Simulation summary

Task: estimate the PBEsol result for AlBNAs (space group Pmm2) (at 4 GPa).
Answer: unit cell dimension a 2.689 Å, cell parameter along the b axis 3.554 Å, c lattice constant 4.952 Å, theoretical density 4.447 g/cc, mean distance to the closest neighbouring atom 1.802 Å and distance from nitrogen to the closest atom in its first coordination shell 1.560 Å

Task: estimate the PBE result for Cu₆PtGa (space group P4/mmm).
Answer: unit cell dimension a 3.761 Å, c lattice constant 7.317 Å, theoretical density 10.37 g/cc, mean distance to the closest neighbouring atom 2.615 Å, distance from platinum to the closest atom in its first coordination shell 2.640 Å and maximum first-shell Pt–neighbour separation r_max 2.659 Å

Task: estimate the PBE result for Ti₃VO₈ (space group Immm) (+0.5% uniaxial strain along [010]).
Answer: unit cell dimension a 5.878 Å, cell parameter along the b axis 6.564 Å, c lattice constant 6.566 Å, theoretical density 4.228 g/cc, mean distance to the closest neighbouring atom 1.943 Å and distance from oxygen to the closest atom in its first coordination shell 1.922 Å

Task: estimate the r2SCAN result for TaNbMo2Al12 (space group Pmmm).
Answer: unit cell dimension a 3.791 Å, cell parameter along the b axis 7.660 Å, c lattice constant 8.412 Å, theoretical density 5.367 g/cc and mean distance to the closest neighbouring atom 2.685 Å

Task: estimate the PBE+U result for RbFeTa₂O₇ (space group Pmc2₁).
Answer: unit cell dimension a 11.08 Å, cell parameter along the b axis 5.147 Å and c lattice constant 5.339 Å

Task: estimate the PBEsol result for Pb₃ZnTaP₄ (space group P-43m) (at 8 GPa).
Answer: unit cell dimension a 5.992 Å, theoretical density 7.655 g/cc, mean distance to the closest neighbouring atom 2.503 Å and avg. NN distance at the Zn site (10 neighbors) 2.951 Å

Task: estimate the r2SCAN result for In₂AlAs₃ (space group Pm) (-2.4% uniaxial strain along [100]).
Answer: unit cell dimension a 7.124 Å, cell parameter along the b axis 4.251 Å, c lattice constant 10.36 Å, theoretical density 5.096 g/cc, mean distance to the closest neighbouring atom 2.525 Å and distance from indium to the closest atom in its first coordination shell 2.580 Å

Task: estimate the PBEsol result for Li2NbBiO6 (space group R3).
Answer: unit cell dimension a 5.385 Å, c lattice constant 30.50 Å, theoretical density 5.355 g/cc, mean distance to the closest neighbouring atom 1.949 Å, distance from oxygen to the closest atom in its first coordination shell 1.848 Å and maximum first-shell O–neighbour separation r_max 2.310 Å